Calculated properties

r2SCAN meta-GGA predicts that decohesion at a (100) layer of lead atoms substituting for molybdenum in Mo in Im3̄m (2.52 Pb atoms/nm² (1 per 4 primitive surface cells), charge-neutral supercell, cleaved between atomic layers 1.58 Å apart) (remark: this method missed its lab check; r2SCAN probably overstates the clean faces' magnetism) has an E_seg per Pb atom (bulk → relaxed cleavage surface, negative values weaken cohesion) of -4.25 eV and a relative change in relaxed W_sep vs. the pure crystal of -25.2 %.